First-principles data

hybrid DFT (HSE06) gives a substitutional Br impurity at the Se site (BrSe) in W$_3$Se$_2$Te$_4$ (P-6m2, hexagonal) (1 in 8) (remark: doubtful) a net spin magnetic moment per cell of 0.500 μ_B and a largest atomic spin magnetic moment of 0.206 μ_B.
r2SCAN+D3(BJ)-ATM predicts that a neutral Rb interstitial in CsRbLi4Sb2 (Pmm2) (32-atom cell) (remark: doubtful) has a net spin magnetic moment per cell of 0.000 μ_B and a largest atomic spin magnetic moment of 0.000 μ_B.
DFT (r2SCAN) predicts that a substitutional Cl impurity at the S site (ClS) (site 3 of 3) in a sheet of In$_2$S$_3$ (1 in 12) (remark: doubtful) has a net spin magnetic moment per cell of 0.333 μ_B and a largest atomic spin magnetic moment of 0.070 μ_B.
DFT (r2SCAN) predicts that a neutral N vacancy (site 4 of 7) in In2Ga6N7As (P3m1) (48-atom cell) (remark: doubtful) has a net spin magnetic moment per cell of 0.115 μ_B and a largest atomic spin magnetic moment of 0.011 μ_B.
BEEF-vdW predicts that a neutral vacant Ga site (VGa) (site 2 of 2) in Al$_4$Ga$_3$N$_7$ (C2/m, monoclinic) (42-atom cell) (remark: doubtful: the moment doesn't fit the electron count, so bands are partly filled on this k-mesh) has a net spin magnetic moment per cell of 2.168 μ_B and a largest atomic spin magnetic moment of 0.152 μ_B.
DFT (r2SCAN) predicts that a neutral As vacancy in Cd3AsI3 (Pm) (28-atom cell) has a net spin magnetic moment per cell of 1 μ_B and a largest atomic spin magnetic moment of 0.091 μ_B.
DFT-PBEsol predicts that a neutral Ga-on-P antisite defect (GaP) (site 3 of 4) in Ga$_3$InP$_2$As$_2$ (R3m, rhombohedral) (48-atom cell) (remark: doubtful: it relaxed to a cell whose proportions differ from the given one's by over 8%) has a net spin magnetic moment per cell of 0.527 μ_B and a largest atomic spin magnetic moment of 0.056 μ_B.
DFT-PBEsol gives N substituting for S (next to 1 Ge) in Sr2ZnGe2OS6 (P-421m) (1 in 12) a net spin magnetic moment per cell of 0.999 μ_B and a largest atomic spin magnetic moment of 0.460 μ_B.
PBEsol+SOC predicts that a substitutional Sb impurity at the Ni site (SbNi) (site 2 of 2) in WNiO$_4$ (C2/m, monoclinic) (1 in 4) has a net spin magnetic moment per cell of 4.991 μ_B, a largest atomic spin magnetic moment of 1.434 μ_B and a maximum magnitude of the site-projected orbital moment of 0.179 μ_B.
DFT-PBEsol predicts that Cs substituting for Ba in Ruddlesden-Popper Ba2ZrO4 (I4/mmm) (1 in 10) (remark: doubtful: the moment doesn't fit the electron count, so bands are partly filled on this k-mesh) has a net spin magnetic moment per cell of 0.842 μ_B and a largest atomic spin magnetic moment of 0.148 μ_B.
vdW-DF2 gives a substitutional As impurity at the S site (AsS) (site 3 of 3) in CuLa$_3$SiS$_7$ (P6$_3$, hexagonal) (1 in 28) a net spin magnetic moment per cell of 1.006 μ_B and a largest atomic spin magnetic moment of 0.266 μ_B.
WC predicts that Y7RuO12 (P-1) (far pair) has a net spin magnetic moment per cell of 2 μ_B and a largest atomic spin magnetic moment of 0.734 μ_B.
r2SCAN+D3(BJ) gives a neutral H vacancy (site 1 of 2) in N2H3I3 (P21/m) (32-atom cell) a net spin magnetic moment per cell of 1 μ_B and a largest atomic spin magnetic moment of 0.551 μ_B.
N12 predicts that a substitutional N impurity at the O site (NO) (site 1 of 2) in RhRb$_4$O$_5$ (I4, tetragonal) (1 in 15) has a net spin magnetic moment per cell of 6 μ_B and a largest atomic spin magnetic moment of 1.251 μ_B.
HISS predicts that a neutral vacant Au site (VAu) (site 4 of 7) in Au$_{14}$MnGe (Amm2, orthorhombic) (32-atom cell) (remark: doubtful) has a net spin magnetic moment per cell of 8.884 μ_B.
rVV10 predicts that a substitutional Rh impurity at the Sn site (RhSn) (site 2 of 2) in SnS$_2$ (R-3m, rhombohedral) (1 in 12) (remark: doubtful: the moment doesn't fit the electron count, so bands are partly filled on this k-mesh) has a net spin magnetic moment per cell of 0.852 μ_B and a largest atomic spin magnetic moment of 0.094 μ_B.
DFT-PBEsol predicts that Cr9Li2Si16 (C2) (middle pair) (remark: doubtful: the moment doesn't fit the electron count, so bands are partly filled on this k-mesh) has a net spin magnetic moment per cell of 2.911 μ_B and a largest atomic spin magnetic moment of 0.374 μ_B.
DFT (r2SCAN) predicts that a neutral vacant Mg site (VMg) (6-fold site) in SnZnMgO$_4$ (Cm, monoclinic) (28-atom cell) has a net spin magnetic moment per cell of 2 μ_B and a largest atomic spin magnetic moment of 0.849 μ_B.
BEEF-vdW predicts that a neutral Ti-on-Sc antisite defect (TiSc) (site 2 of 4) in TiHfSc$_4$O$_{10}$ (Cm, monoclinic) (48-atom cell) has a net spin magnetic moment per cell of 0.998 μ_B and a largest atomic spin magnetic moment of 0.502 μ_B.
DFT-PBEsol gives a substitutional W impurity at the Zr site (WZr) in ZrGeO$_4$ (I4$_1$/a, tetragonal) (1 in 4) (remark: doubtful: the run may have ended in a false, metastable or unconverged electronic or spin state) a net spin magnetic moment per cell of 2 μ_B and a largest atomic spin magnetic moment of 1.109 μ_B.
hybrid DFT (HSE06) gives Sn substituting for Al in UAl3 (Pm-3m) (1 in 24) (remark: not the ground state; doubtful) a net spin magnetic moment per cell of 23.71 μ_B.
DFT (LDA) predicts that the neutral O self-interstitial ($\mathrm{O_{i}}$) in NiNaAsO$_4$ (P-1, triclinic) (42-atom cell) has a net spin magnetic moment per cell of 12 μ_B and a largest atomic spin magnetic moment of 1.546 μ_B.
WC predicts that a neutral Ga-on-Cr antisite defect (GaCr) in Ga$_3$Cr (P4$_2$/mnm, tetragonal) (32-atom cell) (remark: doubtful) has a net spin magnetic moment per cell of 0.001 μ_B and a largest atomic spin magnetic moment of 0.000 μ_B.
DFT-PBEsol gives a neutral H interstitial in Mn2CuAs2O8 (P-1) (26-atom cell) a net spin magnetic moment per cell of 19 μ_B and a largest atomic spin magnetic moment of 4.078 μ_B.